Simulation summary

formula	symmetry	system	method	remark	result
single Sc atom on Te-deficient freestanding monolayer 1H-MoTe2, one Te atom removed from the top surface	-	-	r²SCAN+rVV10	this method missed its lab check	−ΔE_ads at the most stable site, relative to the free atom 5.40 eV; saddle-point energy for permeation relative to the free atom -2.01 eV; energy at the most stable site relative to bulk Sc -1.20 eV; energy of the penetration transition state referenced to bulk Sc 2.18 eV; ΔE_min (ref. adatom on pristine sheet) -3.55 eV; ΔETS for passing through the sheet (ref. adatom on pristine sheet) -0.16 eV
Mg substituting for Al at the Σ3 (111)[1-10] symmetric tilt grain boundary in CsCl-type NiAl	-	solute coverage 1.76 atoms/nm²	PBEsol	not checked against measurements	segregation energy at the most favorable site relative to the corresponding bulk NiAl site, negative if segregating -0.31 eV
the aqueous reaction CH3C(O)OOH + SiH(CH3)3 → CH3COOH + Si(OH)(CH3)3	-	undissociated molecules at 1 mol/L in pure water, no explicit solvent	DLPNO-CCSD(T)/CBS//B3LYP-D4 plus ωB97M-V/SMD solvation	checked against only a few measurements	free-energy change ΔG from reactants to products at 25 °C -447.2 kJ mol⁻¹
amorphous oxide with a metal composition of In:Ga:Zn = 1:4:1	-	Ga atom (bonded to 4 O; 3.34 Å from the defect) at interstitial H (charge -1; as H on metal; nearest metals Ga at 1.7 Å, Zn at 1.9 Å, Zn at 2.6 Å, Ga at 3.1 Å and Ga at 3.3 Å)	HSE06 on r²SCAN geometries	such values missed their lab check; a learned potential made the glass; usually not the lowest form at this charge	⁷¹Ga NMR quadrupolar coupling parameter C_Q 10.7 MHz
clean InP(110) surface	-	etch step (*Cl)(*PCl)InCl2 → the surface without it + InCl3(g) (InCl3 leaving; once the site has reacted with 3 Cl2), 1.47 nm² surface cell	rev-vdW-DF2//r²SCAN+rVV10	not checked against measurements; a lower path may exist; it's only for a move to another site; the saddle may be that of another motion	activation barrier 0.50 eV; backward barrier from the adsorbed product state 0.50 eV; overall activation energy with desorption included, taken as the largest climb from any state to a later one 1.43 eV
product complex of the gas-phase abstraction Al(N(CH3)2)3 + O → Al(CH3NCH2)(N(CH3)2)2 + OH	-	S = 1	ωB97X-D3(BJ)	-	entropy minus the summed entropies of the isolated reactants, all at 1 bar and 298 K -99.8 J/(mol K); internuclear distance R(Al–O) of the additional bond between the two reactant fragments 1.72 Å; MBO of the extra Al–O bond between the two reactants 1.18; q_Hirshfeld (first reactant fragment) 0.43 e; net spin population (α − β) on the first reactant moiety 1.99
clean C54-TiSi2(001) slab	-	surface Si atom (bonded to 4 Ti and 3 Si, and to N of the adsorbate; 0.1 Å below the adsorbate-free surface's top heavy atom) beside intact adsorbed NH, adsorbate coverage of 0.64 per nm²	r²SCAN on r²SCAN+rVV10 geometries	the thin slab distorts; the surface is metastable, as it has a lower form	initial-state Bader charge of Si (no core hole) 0.23 e; QTAIM charge of Si in the presence of the core hole, including the hole's charge -0.32 e
monoclinic HfO2	P2_1/c, monoclinic	(Zr_Hf–C_O) defect complex, charge +1, spin 1/2, on the O site with 3 Hf at a mean 2.08 Å, about C1 symmetry, nucleus: O with 3 Hf at 2.04 to 2.10 Å, 2.75 Å from the atom with the most spin	r²SCAN on HSE06 geometries	-	quadrupolar coupling constant χ of oxygen-17 -0.74 MHz; integrated spin magnetization in the atom's Voronoi volume 0.029 electrons
aqueous conversion of [VO(C2O4)(H2O)3] (distorted octahedral, doublet, ligand bound by 2 carboxyl O) to [VO(C2O4)(H2O)2] (square pyramidal, doublet, ligand bound by 2 carboxyl O)	-	balanced by liquid water; ligand, in any protonation state: oxalate	ωB97M-V/SMD//B3LYP-D4 with no outer waters	not checked against measurements	Gibbs energy change under standard-state conditions at 25 °C 2.3 kJ mol⁻¹
V_O–N complex near the Ge(001)/Al2O3 interface	-	interface 1 (upper Ge(001) against Al2O3) + 0.4 Å into a-Al2O3	HISS	one site in one model; not checked against measurements	Eb(N) at constant q = 0 (vs. free N atom, Eb > 0 means bound) 4.62 eV; binding energy relative to an isolated N atom with the Fermi level at the Ge valence band maximum (positive = bound) 4.65 eV; binding energy relative to an isolated N atom with the Fermi level at Ge midgap (positive = bound) 4.77 eV; BE relative to gas-phase atomic N (EC − EF = 0 in Ge, positive = favorable binding) 5.24 eV
hexagonal La2O3	P-3m1	Al on La's site next to Si on La's site, charge -1, C1 symmetry, local vibrational mode: the 6th highest of 7, mainly a stretch of O-Al	r2SCAN	its lab check passed, but had no case like this; the structure may be metastable in r2SCAN	harmonic isotopic shift on replacing ¹⁶O with ¹⁸O at a site 1.82 Å from the defect's Al -11.9 1/cm
Si-N bond breaking by H2F3⁻ (aqueous, SiO_xN_y cluster model Si(OSiH3)3-NHSiH3)	-	3 added explicit waters, c(etchant) = 1 mol/L, along the associative path	ωB97M-V/SMD//B3LYP-D4	this method missed its lab check; ωB97M-V's Si-N barriers are far below those from measured etch rates	gas-phase electronic energy component of the Gibbs free energy of activation at 25 °C -83.8 kJ mol⁻¹; continuum solvation term of the activation Gibbs energy ΔG‡ at 25 °C 56.2 kJ mol⁻¹; ΔZPE term of the free-energy barrier ΔG‡ at 25 °C 11.0 kJ mol⁻¹; thermal correction to ΔH‡ at 25 °C (ZPE not included) -5.1 kJ mol⁻¹; contribution of the entropy of activation to ΔG‡ at 25 °C (−TΔS‡) 72.6 kJ mol⁻¹
α-Al2O3	-	(Ge_Al–C_Al) defect complex, charge -1, spin 1/2, about C3 symmetry, nucleus: Ge with 3 O at 1.89 Å and 1 C at 1.91 Å, part of the defect and with the most spin	r²SCAN on HSE06 geometries	this charge is never the stable one	CQ(⁷³Ge) 126 MHz; integrated spin magnetization in the atom's Voronoi volume 0.462 electrons
tetragonal PbTiO3	P4mm	Rh on Pb's site	HSE06	-	spectral width of the emission at room temperature (e⁻ capture, initial q = 0) 0.48 eV
β-Si3N4(0001) with 6.0 NH2 and 6.0 NH per nm²	-	O atom (in C2CoNO3; bonded to N) of the adsorbed product of the step Co(CO)3(NO) → Co(CO)2(NO)* + CO, coverage 0.67 per nm²	r²SCAN ΔSCF on r²SCAN+rVV10 geometries	not checked against measurements; the product may have lower forms; less sure, as electrons probably drifted into a level that the hole pulls down	O 1s BE shift (reference: O attached to N in Co(CO)3(NO) vapor) -3.22 eV; electronic relaxation part of the oxygen 1s XPS shift, referenced to O attached to N in Co(CO)3(NO) vapour -1.02 eV
c-Si	-	Cu_i, charge 0, spin 1/2, about Td symmetry, nucleus: Si with 4 Si at 2.35 to 2.36 Å, 4.78 Å from the atom with the most spin, mean of 4 alike	HSE06	probably depends on the cell's size	integrated spin magnetization in the atom's Voronoi volume 0.027 electrons; s-projected spin magnetization within the atom's PAW sphere 0.007 electrons; p-orbital spin population in the atom's PAW sphere 0.007 electrons
fluorinated (010)-oriented beta-phase Ga2O3, fluorine areal density 11.6×10¹⁴ cm⁻²	-	reaction Ga(NH2)3* → Ga vacancy + Ga(NH2)3(g) at a top Ga atom (originally bonded to 3 F and 2 O), 1.37 nm² surface cell	HSE06-D3(BJ)//r²SCAN+rVV10	not checked against measurements; a state may be metastable; the surface is metastable, as it has a lower form	desorption energy (E_des) of the etch product 5.94 eV
SiHCl3 adsorbed on fluorinated rutile TiO2(110), with 5.2 terminal F and 5.2 bridging F per nm²	-	coverage 0.87 per nm², reacted: split into SiCl3 (on O) and H (on O), 1 Si-H bond opened	rev-vdW-DF2//r²SCAN+rVV10	not checked against measurements; electrons probably enter the slab's conduction band, so it's sensitive to the cell and method; depends on the slab's thickness; the surface is metastable, as it has a lower form; other products may be lower	reaction energy for chemisorption from the gas, with reaction at the surface (negative = exothermic) -1.69 eV
wurtzite GaN	-	(Ga_i–In_Ga) defect complex, charge +3, atom: Ga with 4 N at 1.93 to 2.31 Å and 6 Ga at 2.38 to 2.63 Å, part of the defect	PBEsol ΔSCF on r²SCAN geometries	such values missed their lab check, which had only other elements	Ga 2p binding energy shift with respect to the pristine bulk 2.57 eV
aqueous oxidation of the Si-Si bond of Si(OH)3-SiH2BH3⁻ (a cluster model of boron-doped silicon) by peracetic acid	-	stepwise oxidative pathway, 1 M etchant, 3 added explicit waters	PBE0-D3(BJ)/SMD//B3LYP-D4	this method missed its lab check	ΔG‡(25 °C, largest rise from reactants or any earlier minimum) 86.4 kJ mol⁻¹; log10 of the pseudo-first-order Eyring rate constant per bond in s⁻¹ at 25 °C and 1 mol/L etchant -2.3
a-Ga-Zn-O (cation ratio Ga:Zn = 1:5)	-	O atom (neighbours Zn at 1.83 Å (which has 3 O), Zn at 1.89 Å (5 O), Zn at 1.94 Å (4 O); 3.22 Å from the defect) at an O vacancy (charge +2; the missing O was bonded to 4 Zn; nearest metals Zn at 2.3 Å, Zn at 2.7 Å, Zn at 2.8 Å, Zn at 3.4 Å and Zn at 3.7 Å), broadening width 1 eV, energies corrected to reproduce the experimental peak in ZnO	r²SCAN with a full core hole	not checked against measurements; a learned potential made the glass	O K-edge absorption cross section at the 1st of 3 peaks 0.89 Mb; σ_peak (O K-edge, 2nd of 3 peaks) 0.55 Mb; σ_abs at the 3rd of 3 O K-edge peaks 0.43 Mb
As2Se3 (amorphous)	-	reaction As-As + HF → As-F + H-As of one molecule with one As-As bond, single 2.57 Å As–As bond, a low-TS choice, attacked As linked to 2 Se and 1 As, leaving As linked to 2 Se and 1 As at angles of 93° and 104° to the bond	r²SCAN+rVV10	not checked against measurements; a learned potential made the glass	initial-state energy (molecule next to the bond) referenced to the free gas and the bare glass -0.34 eV
O interstitial near the amorphous HfO2/amorphous In3GaZn2O8 interface	-	1.0 Å from interface 1 inside amorphous HfO2, coordinated by 2 Hf + 1 O + 1 Zn in the +2 charge state and by 1 Hf + 1 In + 1 Zn in the -2 state	r2SCAN	one site in one model; one charge is only metastable; the glass itself may hold the carrier; includes a wider rearrangement of the stack; the defect moves or rebonds away from this site; not converged with the cell's size; the same calculation in HSE06 missed its lab check	+2/+1 trap level above the valence band edge of amorphous In3GaZn2O8 -0.67 eV
θ-TaN(0001), with a full layer of NH in the places of the next N	-	band of the antisymmetric Ta-N stretch of NH bonded to three Ta (the lower in wavenumber of 2 such; 17 modes per cell), cell area 0.9 nm²	r²SCAN+rVV10	an idealized termination	average length of the stretching bonds 2.094 Å; Cartesian interatomic force constant along the bond 8.3 eV/Å²